We ran r²SCAN+SOC on Bi2Sn2Te5 (No. 8) and found that its average volume per atom is 35.4 Å3/atom.

We ran PET-OMAD-S (machine-learned potential) on AlIrOsTi (No. 216) and found that its K_0 is 233 GPa.

We ran PET-OMat-S (machine-learned potential) on Co4Cr (No. 87) and found that its average volume per atom is 10.9 Å3/atom.

When Cs2SiAsP (No. 46) is calculated with HSE06, the calculated band gap E_g is 1.89 eV.

When Co2PdPt5 (I4/mmm) is calculated with WC, the mean density of states in a window of roughly ±0.2 eV centred on E_F is 1.464 states/eV per atom, the spin polarization ratio near the Fermi energy is -49.70 % and the maximum atom-resolved spin moment is 1.970 Bohr magnetons.

When Al2Pt3La (No. 191) (+6.75% [0001]/[11-20] shear strain) is calculated with r2SCAN, the calculated band gap E_g is 0.00 eV.

We ran mBEEF on VHf2MoC4 (Pmmm) and found that its calculated band gap E_g is 0.00 eV.

When AlGa3N3As (No. 156) (+1.2% [1-100]/[11-20] shear strain) is calculated with HISS+SOC, the calculated band gap E_g is 0.00 eV.

When Zr2SSe2Te (Pm) (+0.8% uniaxial strain along [001]) is calculated with HSE06+D3(BJ) (remark: doubtful: the gap is so narrow that the bands may be crossed or inverted), the calculated minimum direct band gap is 0.442 eV.

When Ca3BaSbTe2Cl (No. 71) is calculated with AM05, the average volume per atom is 33.7 Å3/atom.

We ran PBEsol on LaAg4Al2 (I4/mmm) and found that its K_0 is 99 GPa.

When PdBaAs (No. 187) is calculated with PBEsol, the mean density of states in a window of roughly ±0.2 eV centred on E_F is 0.660 states/eV per atom and the ⟨v_F⟩ is 4.278 10⁵ m/s.

When HfTa2Nb2 (C2/m) is calculated with PBEsol, the mean density of states in a window of roughly ±0.2 eV centred on E_F is 1.471 states/eV per atom, the arithmetic mean of the Voigt and Reuss shear moduli is 45.58 GPa, the Hill Young's modulus E_H is 125.5 GPa, the Poisson's ratio (Voigt–Reuss–Hill average) is 0.377, the polycrystalline P-wave velocity is 4.184 km/s and the transverse sound velocity v_t of the polycrystalline aggregate is 1.859 km/s.

When PdCaO3 (No. 182) is calculated with PBEsol, the n_∞ (orientational average) is 2.345.

When Hg2SnRb2Te4 (No. 12) is calculated with r2SCAN, the E_form is -0.61 eV per atom.

We ran r2SCAN on Sr2Zn2O2SeTe (P3m1) (remark: without LO-TO splitting) and found that its highest-frequency Γ mode without LO–TO splitting is 593 cm⁻¹.